[HISS] interstitial H near the interfaces of HfO2 on an interfacial SiO2 layer on Si(001), SiO2 on the top face of Si(001), in the amorphous SiO2 1.3 Å from interface 1, 1-fold Si-coordinated at charge +1, 1-fold at charge -1 (remark: one site in one model; shallow levels aren't counted; its rebonding leaves an atom further out short of a bond): most stable defect charge state with the Fermi energy at the top of the silicon valence band = 1 e, stable charge state at the Si CBM = -1 e